Calculated properties

- HfTaZr (P4/nmm): vdW-DF3-opt2 theoretical band gap 0.0 eV